| compound | space group | case | theory | remark | result |
|---|---|---|---|---|---|
| tetragonal Co₂RhTa | P4/mmm, no. 123 | (100) in-plane biaxial strain of +1.5% | PET-OMat-S (machine-learned potential) | - | energy relative to the unstrained structure 5.860 meV per atom; mean in-plane stress σ_∥ (positive = tensile) 4.635 GPa |
| cubic tungsten trisulfide (WS₃) | Pm3̄m, no. 221 | (111) in-plane biaxial strain of -1.2% | PET-OMAD-S (machine-learned potential) | - | energy relative to the unstrained structure 2.069 meV per atom; mean in-plane stress σ_∥ (positive = tensile) -1.106 GPa |
| S₇SeSn₂Ti₂ | - | free-standing 2D crystal, +0.8% uniaxial strain along the shortest lattice vector | PET-MAD-S 1.6 (machine-learned potential) | - | energy relative to the unstrained structure 0.498 meV per atom; σ_2D (uniaxial, tensile positive) 0.534 N/m |
| orthorhombic HfO₈SnZr₂ | Amm2, no. 38 | (010) in-plane biaxial strain of +1% | CHGNet 0.3.0 (machine-learned potential) | - | energy relative to the unstrained structure 1.263 meV per atom; mean in-plane stress σ_∥ (positive = tensile) 1.747 GPa |
| cubic O₆PbSrTiZr | F4̄3m, no. 216 | (001) in-plane biaxial strain of +2.4% | PET-OMat-S+D3(BJ) (machine-learned potential) | - | energy relative to the unstrained structure 15.36 meV per atom; mean in-plane stress σ_∥ (positive = tensile) 7.391 GPa |
| BrGaS | - | free-standing 2D crystal, -0.5% in-plane biaxial strain | PET-MAD-S 1.6 (machine-learned potential) | - | energy relative to the unstrained structure 0.431 meV per atom; average in-plane stress (tensile positive) -0.476 N/m |
| tetragonal Pb₂SSe₂Sn₂Te | P4/mmm, no. 123 | (100) in-plane biaxial strain of +0.75% | r2SCAN+rVV10 | - | energy relative to the unstrained structure 0.961 meV per atom; mean in-plane stress σ_∥ (positive = tensile) 0.707 GPa |
| orthorhombic Al₅Ti₃ | Pmmm, no. 47 | (001) in-plane biaxial strain of +3% | MACE-MPA-0 (machine-learned potential) | - | energy relative to the unstrained structure 15.14 meV per atom; mean in-plane stress σ_∥ (positive = tensile) 4.658 GPa |
| rhombohedral Mg₂O₅Zn₃ | R3m, no. 160 | (0001) in-plane biaxial strain of +0.8% | PBEsol | - | energy relative to the unstrained structure 0.866 meV per atom; mean in-plane stress σ_∥ (positive = tensile) 1.974 GPa |
| monoclinic silica (SiO₂) | C2, no. 5 | under uniaxial strain of -2% in the [010] direction | optB88-vdW | - | energy relative to the unstrained structure 1.355 meV per atom; uniaxial stress (tension positive) -1.252 GPa |
| zinc-blende indium phosphide | F4̄3m, no. 216 | (001) in-plane biaxial strain of +1.2% | Vashishta (force field) | - | energy relative to the unstrained structure 2.110 meV per atom; mean in-plane stress σ_∥ (positive = tensile) 1.102 GPa |
| orthorhombic B₃N₂P | Imm2, no. 44 | strained +4.5% in shear between [001] and [100] | GFN1-xTB (tight binding) | - | energy relative to the unstrained structure 12.90 meV per atom; shear stress τ 11.76 GPa |
| cuprite (cuprous oxide) | - | under uniaxial strain of +1.5% in the [111] direction | rigid-ion Morse (force field) | - | energy relative to the unstrained structure 0.487 meV per atom; uniaxial stress (tension positive) 0.789 GPa |
| B2 AlPd | Pm3̄m, no. 221 | under uniaxial strain of +1.6% in the [110] direction | PET-OMAD-S (machine-learned potential) | - | energy relative to the unstrained structure 1.631 meV per atom; uniaxial stress (tension positive) 2.372 GPa |
| monoclinic SeSnTeZn | Pm, no. 6 | (001) in-plane biaxial strain of -3% | PET-OMat-S (machine-learned potential) | - | energy relative to the unstrained structure 9.610 meV per atom; mean in-plane stress σ_∥ (positive = tensile) -1.762 GPa |
| Mo5RuAl2 | P-4m2 | +1.6% biaxial strain in the (110) plane, other dimensions held | PBEsol | - | energy relative to the unstrained structure 12.26 meV per atom; mean in-plane stress σ_∥ (positive = tensile) 8.289 GPa |
| monoclinic Cu₂O₂Pb | C2/c, no. 15 | (010) in-plane biaxial strain of -1.5% | SevenNet-0 (machine-learned potential) | - | energy relative to the unstrained structure 1.798 meV per atom; mean in-plane stress σ_∥ (positive = tensile) -1.253 GPa |
| monoclinic GeMg₂N₄Si | Pc, no. 7 | under uniaxial strain of -0.75% in the [010] direction | PET-OMat-S (machine-learned potential) | - | energy relative to the unstrained structure 0.457 meV per atom; uniaxial stress (tension positive) -1.691 GPa |
| tetragonal AlGaSb₂ | P4̄m2, no. 115 | (001) in-plane biaxial strain of -2% | PBE | - | energy relative to the unstrained structure 6.342 meV per atom; mean in-plane stress σ_∥ (positive = tensile) -1.690 GPa |
| HfTa4C5 | Immm | +1% uniaxial strain along [001] | MACE-MPA-0 (machine-learned potential) | - | energy relative to the unstrained structure 1.875 meV per atom; uniaxial stress (tension positive) 5.270 GPa |
| monoclinic GeSi₃ | P2/m, no. 10 | (100) in-plane biaxial strain of -0.8% | PBEsol | - | energy relative to the unstrained structure 1.621 meV per atom; mean in-plane stress σ_∥ (positive = tensile) -1.638 GPa |
| hexagonal BaO₁₈W₆ | P6mm, no. 183 | (0001) in-plane biaxial strain of +1.5% | PET-MAD-S 1.6 (machine-learned potential) | - | energy relative to the unstrained structure 8.229 meV per atom; mean in-plane stress σ_∥ (positive = tensile) 5.922 GPa |
| Ag3LiS2 | Ibam | +0.75% uniaxial strain along [100] | CHGNet 0.3.0 (machine-learned potential) | doubtful: it relaxed to a cell whose proportions differ from the given one's by over 8% | energy relative to the unstrained structure 0.013 meV per atom; uniaxial stress (tension positive) 0.025 GPa |
| orthorhombic MoNb₂S₈W | Pmm2, no. 25 | uniaxial [100] strain of +3%, laterally clamped | PBE+D3(BJ) | - | energy relative to the unstrained structure 9.837 meV per atom; uniaxial stress (tension positive) 5.680 GPa |
| trigonal lanthanum silver oxysulfide (LaAgOS) | P3m1, no. 156 | (0001) in-plane biaxial strain of -1.6% | PBE | - | energy relative to the unstrained structure 8.846 meV per atom; mean in-plane stress σ_∥ (positive = tensile) -3.996 GPa |
| orthorhombic AsGaInSb | Pmm2, no. 25 | under uniaxial strain of +2.4% in the [100] direction | LDA | - | energy relative to the unstrained structure 3.694 meV per atom; uniaxial stress (tension positive) 1.686 GPa |
| Cd5Ga3 | Pmmm | +2% biaxial strain in the (010) plane | PET-MAD-S 1.6 (machine-learned potential) | - | energy relative to the unstrained structure 2.919 meV per atom; mean in-plane stress σ_∥ (positive = tensile) 1.072 GPa |
| monoclinic InN₆Sc₄Y | C2/m, no. 12 | (001)-plane biaxial strain: +2.4%, cell clamped out of plane | SevenNet-0 (machine-learned potential) | - | energy relative to the unstrained structure 19.05 meV per atom; mean in-plane stress σ_∥ (positive = tensile) 9.886 GPa |
| rock-salt sodium iodide | - | (001) in-plane biaxial strain of +1.2% | MACE-MPA-0 (machine-learned potential) | - | energy relative to the unstrained structure 0.943 meV per atom; mean in-plane stress σ_∥ (positive = tensile) 0.350 GPa |
| monoclinic titanium orthosilicate (TiSiO₄) | C2, no. 5 | (100) in-plane biaxial strain of +0.5% | MACE-MPA-0 (machine-learned potential) | - | energy relative to the unstrained structure 0.152 meV per atom; mean in-plane stress σ_∥ (positive = tensile) 0.276 GPa |
| Cd5S4Te | R3m | -1.5% uniaxial strain along [0001] | SevenNet-0 (machine-learned potential) | - | energy relative to the unstrained structure 1.072 meV per atom; uniaxial stress (tension positive) -0.812 GPa |
| Ba2CuTeO6 | I4/mmm | +2% biaxial strain in the (110) plane | MACE-MPA-0 (machine-learned potential) | doubtful: it relaxed to a cell whose proportions differ from the given one's by over 8% | energy relative to the unstrained structure 4.490 meV per atom; mean in-plane stress σ_∥ (positive = tensile) 2.412 GPa |